| Crystal | Symmetry | System | Functional | Formation energy [eV] |
|---|---|---|---|---|
| diopside (CaMgSi₂O₆) | - | point defect V_O[0], O-rich | r2SCAN+U | 6.2 |
| Cd5TeSe4 | P3m1 | neutral Se vacancy, Se-rich | r2SCAN+rVV10 | 2.8 |
| hexagonal KCuSe | No. 194 | point defect V_K[0], K-rich | DFT (r2SCAN) | 1.8 |
| SrV4O10 | P-1 | neutral V vacancy, V-rich | r2SCAN+U | 6.6 |
| AgHg2InS4 | Cm | neutral Ag vacancy, Ag-rich | r2SCAN+rVV10 | 1.0 |
| perovskite GdGaO₃ | - | point defect V_O[0], O-rich | DFT (r2SCAN) | 5.8 |
| tetragonal CsNaCdS₂ | No. 119 | point defect V_S[0], S-rich | hybrid DFT (HSE06) | 3.1 |
| In3SbS6 | P21/m | neutral S vacancy, S-rich | r2SCAN+rVV10 | 1.7 |
| hexagonal ScMnGe | No. 189 | point defect V_Mn[0], Mn-rich | DFT (r2SCAN) | 1.0 |
| cubic PtSnS | No. 198 | point defect V_Sn[0], Sn-rich | r2SCAN+rVV10 | 4.7 |
| YTiNbO6 | P21/c | neutral O vacancy, O-rich | DFT (r2SCAN) | 6.0 |
| monoclinic ordered Ta₀.₅Nb₀.₅O₂ | No. 12 | point defect V_O[0], O-rich | DFT (r2SCAN) | 5.8 |
| tetragonal AgPd₃S₄ | No. 84 | point defect V_Pd[0], Pd-rich | r2SCAN+rVV10 | 2.4 |
| Ba4In2Te2Se5 | P4/mbm | neutral Se vacancy, Se-rich | r2SCAN+rVV10 | 2.4 |
| wolframite-type InVO4 | P2/c | neutral In vacancy, In-rich | r2SCAN+rVV10 | 7.1 |
| Ca2Ga2GeO7 | P21 | neutral O vacancy, O-rich | r2SCAN+rVV10 | 3.4 |